Calculated properties

We ran HSE12s on a neutral Pt vacancy (site 1 of 5) in NbMoPt14 in P4/mmm (32-atom cell) and found that its density of electronic states g(E) within roughly 0.4 eV on either side of the Fermi level is 0.681 states/eV per atom.